ordered InP₀.₅As₀.₅ (No. 166); GFN1-xTB (tight binding); lowest Γ-point phonon frequency excluding acoustic modes (imaginary reported as negative) 23.93 cm⁻¹